hybrid DFT (HSE06) run on Lu2O2Se (lutetium oxyselenide) (space group P63/mmc), (11-20) face, 7.4 Å slab finished: ionization potential (IP) = 5.62 eV
SCAN+rVV10 run on Pb3CdS2Se2 (space group R-3m), (11-20) surface, 6.2 Å film finished: ionization potential (IP) = 5.06 eV
vdW-DF-cx run on V2CdBr6, Ti substituting for V in a sheet, 1 in 10 finished: ionization potential (IP) = 4.04 eV
r2SCAN+D3(BJ) run on ordered Hf0.8Zr0.2Se2 (space group C2/m), atomically thin sheet, 1-layer finished: ionization potential (IP) = 5.91 eV
MS1 run on Ag2NaCl3(100) surface (space group I4/mmm), 3.9 Å slab finished: ionization potential (IP) = 5.95 eV
DFT (PBEsol) run on TlInF3 (space group C2/m), (010) surface, 8.7 Å film finished: ionization potential (IP) = 5.64 eV
rVV10 run on ZnSnS2 (space group Cm), atomically thin sheet, 2L (remark: doubtful) finished: ionization potential (IP) = 6.04 eV
r2SCAN+SOC run on Cd5S3Se2 (space group Immm), (100) surface, 7.7 Å film finished: ionization potential (IP) = 5.35 eV
DFT (r2SCAN) run on NiInF6(10-10) surface (space group R-3), 7.3 Å slab finished: ionization potential (IP) = 9.13 eV
r2SCAN+D3(BJ)-ATM run on delafossite ScCuO2 (space group R-3m), (11-20) surface, 6.4 Å film finished: ionization potential (IP) = 4.29 eV
DFT (r2SCAN) run on W2SrBaO8(100) surface (space group I-4m2), 3.9 Å slab finished: ionization potential (IP) = 7.38 eV
TPSS run on Al5PAsSb3 (space group R3m), (11-20) surface, 8.4 Å film finished: ionization potential (IP) = 5.12 eV
r2SCAN+D4 run on ordered GaSe0.75S0.25 (space group Cm), atomically thin sheet, 2L (remark: doubtful) finished: ionization potential (IP) = 5.88 eV
HISS run on GaIn5TeSe5 (space group Cm), atomically thin sheet, 2L (remark: doubtful) finished: ionization potential (IP) = 6.21 eV
DFT (PBEsol) run on Ga6P5As(10-10) surface (space group P31m), 17.4 Å slab finished: ionization potential (IP) = 5.18 eV
N12 run on AlScY2O6(11-20) surface (space group R-3), 5.5 Å slab finished: ionization potential (IP) = 5.85 eV